Simulation summary

compound; space group; system; functional; remark; result; lab value
tetragonal Co2Fe3Ni (110) surface; P4mm; 6.9-Å-thick slab; GGA-PBEsol; -; "average nearest-neighbor distance 2.412 Å; separation of the film's two opposite outermost atomic planes 5.321 Å; shortest interatomic distance 2.346 Å"; -
Cu2HgGeTe2S2; Pmn21; -; WC; doubtful: it includes the strain energy of another functional's geometry; enthalpy of formation -0.16 eV atom⁻¹; -
FeSi-type RuSi; P2_13; vanadium substituting for Ru, sublattice concentration 1/16; LDA; doubtful; "total magnetic moment per cell 0.485 Bohr magnetons; maximum local spin moment 0.265 Bohr magnetons"; -
cubic Mg2Si; -; Se substituting for Mg, sublattice concentration 1/16; HSE; -; theoretical energy gap between occupied and unoccupied states 0.113 eV; -
rhombohedral Ag3Al3Cu2 (11-20) surface; R3m; 7.1-Å-thick slab; r²SCAN; -; surface energy 1.09 J/m²; -
Ba2Ga3Al4Ge; P-4m2; -; v2-sregTM; -; electronic density of states near the Fermi level (within about 0.4 eV) 0.268 states/eV per atom; -
tetragonal As2CoU; P4/nmm; La substituting for U, sublattice concentration 1/8; BEEF-vdW; doubtful: it includes the strain energy of another functional's geometry; energy of substitution -0.84 eV; -
rhombohedral Al6GaSb7; R3m; neutral Sb vacancy defect (site 2 of 7), supercell size: 42 atoms; LDA; doubtful; "total magnetic moment per cell 0.107 Bohr magnetons; maximum local spin moment 0.034 Bohr magnetons"; -
tetragonal ordered Mg0.5Cd0.5Se; P-4m2; As substituting for Se, sublattice concentration 1/16; rMS-RPBEl; -; "theoretical widest band gap in the vicinity of the Fermi level 1.218 eV; theoretical energy gap between occupied and unoccupied states 0.291 eV"; -
rhombohedral CaCr2HfO6; R3; neutral Cr vacancy defect (site 2 of 2), supercell size: 40 atoms; r2SCAN+rVV10; -; "total magnetic moment per cell 0.000 Bohr magnetons; maximum local spin moment 2.484 Bohr magnetons"; -
hexagonal Hf5In (10-10) surface; P-62m; 14.1-Å-thick slab; r2SCAN+D3(BJ); -; electronic density of states near the Fermi level (within about 0.2 eV) 0.941 states/eV per atom; -
monoclinic Br2Pb3S2 (001) surface; C2/m; 7.6-Å-thick slab; sX-LDA; -; theoretical band gap Eg 2.06 eV; -
tetragonal InLaSc; P4/nmm; Cd substituting for In, sublattice concentration 1/8; GGA-PBEsol; -; electronic density of states near the Fermi level (within about 0.4 eV) 1.317 states/eV per atom; -
half-Heusler RhSbTh (110) surface; -; 9.4-Å-thick slab; TASK; -; electron affinity 2.51 eV; -
tetragonal CaMg5Y4; P4/mmm; -; PET-OMAD-S (machine-learned potential); -; lowest zone-center optical phonon frequency (negative if imaginary) 52.40 1/cm; -
zinc-blende NSc; -; -; HSE; -; theoretical band gap Eg 3.64 eV; NSc (Fm-3m): band gap = 0.9 eV